Calculated properties

| formula | case | theory | remark | In 1s binding energy shift without final-state effects, relative to the In average in the defect-free film [eV] | initial-state In 1s core-level binding energy shift relative to the same atom in the defect-free structure [eV] |
|---|---|---|---|---|---|
| amorphous In-Ga oxide (In:Ga = 3:1) | In atom (bonded to 5 O; 3.11 Å from the defect) at interstitial H (charge +1; as a hydroxyl; nearest metals In at 2.6 Å, Ga at 2.6 Å, Ga at 2.7 Å, In at 2.9 Å and In at 2.9 Å) | r2SCAN | not checked against measurements; a learned potential made the glass; without the cell's charged background, about 0.2 eV higher per unit of positive charge; with the core hole its sign may differ | 0.34 | 0.17 |
| amorphous In-Ga oxide (In:Ga = 1:1) | In atom (with a share of the trapped electrons; neighbours O at 2.15, 2.15, 2.16 and 2.32 Å; nearest metal Ga at 2.96 Å; 1.74 Å from the defect) at an O vacancy (charge 0; the missing O was bonded to 3 In and 1 Ga; nearest metals In at 1.7 Å, Ga at 1.8 Å, In at 2.2 Å, In at 2.6 Å and Ga at 3.0 Å) | r2SCAN | not checked against measurements; a learned potential made the glass; with the core hole its sign may differ | -0.01 | 0.10 |
| amorphous oxide of In and Ga in the atomic ratio 2:1 | In atom (bonded to 6 O; 2.76 Å from the defect) at interstitial H (charge +1; as a hydroxyl; nearest metals In at 2.5 Å, In at 2.5 Å, In at 2.8 Å, In at 3.0 Å and In at 3.1 Å) | r2SCAN | not checked against measurements; a learned potential made the glass; without the cell's charged background, about 0.2 eV higher per unit of positive charge; with the core hole its sign may differ | 0.04 | 0.13 |
| a-In–Ga–Zn–O with cation ratio In:Ga:Zn = 3:1:2 | In atom (bonded to 6 O; 3.84 Å from the defect) at an O vacancy with one H 4.0 Å away (charge -1; as H on metal; the missing O was bonded to 2 In and 2 Zn; the metals nearest to the vacant site are In at 1.3 Å, In at 1.7 Å, In at 2.8 Å, Zn at 3.8 Å and Ga at 3.8 Å) | r2SCAN | not checked against measurements; a learned potential made the glass; metals trap two of the electrons, and in HSE06 such forms are almost never as stable as charge +1; without the cell's charged background, about 0.2 eV higher per unit of positive charge; with the core hole its sign may differ | -0.03 | 0.09 |
| a-In–Ga–Zn–O with cation ratio In:Ga:Zn = 3:2:1 | In atom (with a share of the trapped electrons; neighbours O at 2.15, 2.18 and 2.33 Å; nearest metal In at 3.02 Å; 4.11 Å from the defect) at an O vacancy holding one H (charge -1; as H on metal; the missing O was bonded to 1 In, 1 Ga and 2 Zn; nearest metals Ga at 1.8 Å, Zn at 2.1 Å, In at 2.4 Å, Zn at 2.7 Å and Ga at 3.2 Å) | r2SCAN | not checked against measurements; a learned potential made the glass; it may ionize in a larger cell; metals trap two of the electrons, and in HSE06 such forms are almost never as stable as charge +1; without the cell's charged background, about 0.2 eV higher per unit of positive charge; with the core hole its sign may differ | 0.27 | 0.10 |
| a-In–Ga–Zn–O with cation ratio In:Ga:Zn = 10:1:1 | In atom (neighbours O at 2.08, 2.12, 2.13 and 2.25 Å; H at 1.76 Å; nearest metal In at 3.14 Å; 1.76 Å from the defect) at an O vacancy holding one H (charge +1; as H on metal; the missing O was bonded to 2 In and 1 Ga; nearest metals In at 1.8 Å, In at 2.2 Å, Ga at 2.8 Å, In at 3.2 Å and In at 3.6 Å) | r2SCAN | not checked against measurements; a learned potential made the glass; without the cell's charged background, about 0.2 eV higher per unit of positive charge; with the core hole its sign may differ | 0.53 | 0.65 |
| a-In–Ga–Zn–O with cation ratio In:Ga:Zn = 2:1:1 | In atom (bonded to 5 O; 3.36 Å from the defect) at interstitial H (charge -1; as a hydroxyl; nearest metals Zn at 2.4 Å, Zn at 2.4 Å, Ga at 2.8 Å, In at 2.9 Å and Ga at 3.0 Å) | r2SCAN | not checked against measurements; a learned potential made the glass; it may ionize in a larger cell; metals trap two of the electrons, and in HSE06 such forms are almost never as stable as charge +1; without the cell's charged background, about 0.2 eV higher per unit of positive charge; with the core hole its sign may differ | -0.33 | -0.10 |
| amorphous In-Ga-Zn oxide (In:Ga:Zn = 1:4:1) | In atom (bonded to 5 O; 3.76 Å from the defect) at interstitial H (charge -1; as H on metal; nearest metals Ga at 1.7 Å, Ga at 1.8 Å, Ga at 2.7 Å, Ga at 2.9 Å and Zn at 3.2 Å) | r2SCAN | not checked against measurements; a learned potential made the glass; usually not the lowest form at this charge; without the cell's charged background, about 0.2 eV higher per unit of positive charge; with the core hole its sign may differ | 0.00 | -0.04 |
| a-In–Ga–Zn–O with cation ratio In:Ga:Zn = 1:1:4 | In atom (bonded to 6 O; 3.54 Å from the defect) at an O vacancy with one H 3.6 Å away (charge -1; as H on metal; the missing O was bonded to 2 In and 2 Zn; the metals nearest to the vacant site are In at 1.8 Å, In at 2.1 Å, Zn at 2.3 Å, Zn at 2.4 Å and In at 3.5 Å) | r2SCAN | not checked against measurements; a learned potential made the glass; it may ionize in a larger cell; metals trap two of the electrons, and in HSE06 such forms are almost never as stable as charge +1; without the cell's charged background, about 0.2 eV higher per unit of positive charge; with the core hole its sign may differ | -0.30 | -0.11 |
| a-In–Ga–Zn–O with cation ratio In:Ga:Zn = 2:1:2 | In atom (bonded to 5 O; 3.16 Å from the defect) at interstitial H (charge +1; as a hydroxyl; nearest metals Zn at 2.5 Å, Zn at 2.5 Å, Ga at 2.5 Å, In at 2.7 Å and In at 3.2 Å) | r2SCAN | not checked against measurements; a learned potential made the glass; without the cell's charged background, about 0.2 eV higher per unit of positive charge; with the core hole its sign may differ | 0.57 | 0.10 |
| amorphous oxide of In and Zn in the atomic ratio 1:1 | In atom (bonded to 6 O; 3.73 Å from the defect) at an O vacancy with one H 2.2 Å away (charge -1; as H on metal; the missing O was bonded to 2 In and 1 Zn; the metals nearest to the vacant site are In at 1.6 Å, In at 1.8 Å, Zn at 2.3 Å, In at 3.2 Å and In at 3.3 Å) | r2SCAN | not checked against measurements; a learned potential made the glass; the structure isn't a minimum in HSE06; it may ionize in a larger cell; metals trap two of the electrons, and in HSE06 such forms are almost never as stable as charge +1; without the cell's charged background, about 0.2 eV higher per unit of positive charge; with the core hole its sign may differ | -0.01 | 0.28 |
| amorphous oxide of In and Zn in the atomic ratio 2:1 | In atom (bonded to 5 O; to 4 O without the defect; 3.17 Å from the defect) at an O vacancy (charge +2; the missing O was bonded to 2 In and 1 Zn; nearest metals In at 2.1 Å, Zn at 2.4 Å, In at 3.0 Å, Zn at 3.0 Å and In at 3.2 Å) | r2SCAN | not checked against measurements; a learned potential made the glass; includes a lasting rearrangement of the glass; without the cell's charged background, about 0.2 eV higher per unit of positive charge; with the core hole its sign may differ | 0.20 | -0.45 |
| a-In–Ga–Zn–O with cation ratio In:Ga:Zn = 1:3:6 | In atom (bonded to 6 O; to 5 O without the defect; 2.75 Å from the defect) at interstitial H (charge -1; as a hydroxyl; nearest metals Zn at 2.3 Å, Zn at 2.3 Å, Zn at 2.6 Å, Zn at 2.7 Å and In at 2.8 Å) | r2SCAN | not checked against measurements; a learned potential made the glass; metals trap two of the electrons, and in HSE06 such forms are almost never as stable as charge +1; without the cell's charged background, about 0.2 eV higher per unit of positive charge; with the core hole its sign may differ | -0.63 | -0.59 |
| a-In–Ga–Zn–O with cation ratio In:Ga:Zn = 2:3:1 | In atom (bonded to 6 O; 2.03 Å from the defect) at an O vacancy with one H 6.0 Å away (charge -1; as H on metal; the missing O was bonded to 1 In and 2 Ga; the metals nearest to the vacant site are In at 2.0 Å, Zn at 2.3 Å, Ga at 2.5 Å, Ga at 3.0 Å and In at 3.1 Å) | r2SCAN | not checked against measurements; a learned potential made the glass; it may ionize in a larger cell; metals trap two of the electrons, and in HSE06 such forms are almost never as stable as charge +1; without the cell's charged background, about 0.2 eV higher per unit of positive charge; with the core hole its sign may differ | 0.23 | 0.32 |
| glassy InGaZnO$_{4}$ | In atom (bonded to 5 O; 3.75 Å from the defect) at interstitial H (charge -1; as H on metal; nearest metals In at 1.8 Å, In at 2.2 Å, Zn at 2.4 Å, Ga at 3.1 Å and Ga at 3.3 Å) | r2SCAN | not checked against measurements; a learned potential made the glass; usually not the lowest form at this charge; includes a lasting rearrangement of the glass; without the cell's charged background, about 0.2 eV higher per unit of positive charge; with the core hole its sign may differ | -0.12 | 0.08 |
| glassy In$_{2}$O$_{3}$ | In atom (bonded to 6 O; 3.96 Å from the defect) at interstitial H (charge +1; as a hydroxyl; nearest metals In at 2.6 Å, In at 2.6 Å, In at 2.6 Å, In at 2.7 Å and In at 2.8 Å) | r2SCAN | not checked against measurements; a learned potential made the glass; without the cell's charged background, about 0.2 eV higher per unit of positive charge; with the core hole its sign may differ | -0.55 | 0.01 |